First-principles data

Calculations on the gas-phase dissociation Au(N2) → Au + N2 with CCSD(T)//ωB97X-D3(BJ) (remark: not checked against measurements) yield a bond strength (BDE, 0 K) of 0.02 eV.
With ωB97M-V//ωB97X-D3(BJ), we obtain for the gas-phase dissociation MoO2(acac)2 → MoO(acac)2 + O (acac: acetylacetonato) (remark: not checked against measurements) a bond strength (BDE, 0 K) of 4.98 eV.
With CCSD(T)//ωB97X-D3(BJ), we obtain for the gas-phase dissociation NiPr → (CH3)2CN + H (parent molecule: isopropylnitrene) (remark: not checked against measurements) a bond strength (BDE, 0 K) of 1.14 eV.
With B2GP-PLYP-D3(BJ)//ωB97X-D3(BJ), we obtain for the gas-phase dissociation TeH(SH) → TeH + SH (remark: not checked against measurements) a bond strength (BDE, 0 K) of 2.06 eV.
With PBE0-D3(BJ)//ωB97X-D3(BJ), we obtain for the gas-phase dissociation AsH2(OSiMe3) → AsH2 + OSiMe3 (remark: not checked against measurements) a bond strength (BDE, 0 K) of 3.30 eV.
Calculations on the unimolecular decomposition of Ta(O)H(g) to TaO(g) and H(g) with r2SCAN-D4//ωB97X-D3(BJ) (remark: not checked against measurements; a ground state's spin is unsure) yield a bond strength (BDE, 0 K) of 2.75 eV.
Calculations on the gas-phase dissociation SiH2(OSiMe3) → SiH2 + OSiMe3 with CCSD(T)//ωB97X-D3(BJ) (remark: not checked against measurements) yield a bond strength (BDE, 0 K) of 4.54 eV.
With r2SCAN-D4//ωB97X-D3(BJ), we obtain for the unimolecular decomposition of HOI(g) to OH(g) and I(g) (remark: not checked against measurements) a bond strength (BDE, 0 K) of 1.94 eV.